Calculated properties

We ran PET-OMAD-S (machine-learned potential) on InGaN2 (R-3m) (+1.6% biaxial strain in the (10-10) plane) and found that its mean atomic volume is 11 A^3/atom.

We ran r²SCAN on Mg$_3$Ba$_2$Ge (R$\bar{3}$m) and found that its formation energy is -0.2 eV/atom.

We ran PBEsol+SOC on MoN$_2$F$_4$ (P$\bar{1}$) (at 2 GPa) and found that its magnetization M is 0.3 Bohr magnetons per atom.

When ZnIn2TiO6 (R3) (-3% uniaxial strain along [0001]) is calculated with r²SCAN, the energy difference ΔE with respect to the unstrained lattice is 5.164 meV/atom and the applied uniaxial stress (σ > 0 for tension) is -4.859 GPa.

When BiSn$_6$Au$_3$Sb$_2$ (C2/m) (-0.75% uniaxial strain along [001]) is calculated with PET-OMat-S (machine-learned potential), the energy difference ΔE with respect to the unstrained lattice is 0.296 meV/atom and the applied uniaxial stress (σ > 0 for tension) is -0.453 GPa.

When In$_3$Sc$_2$YS$_6$ (C2/m) is calculated with r2SCAN+rVV10, the mean atomic volume is 23 A^3/atom.

As measured, unstrained MgGeP2 (sphalerite, F-43m) has a band gap of 2.0 eV. We ran HISS on chalcopyrite magnesium germanium phosphide (+1.6% uniaxial strain along [001]) and found that its calculated VBM–CBM gap is 2.5 eV.

When ZrMoC2 (P63/mmc) is calculated with HSE, the calculated VBM–CBM gap is 0.0 eV.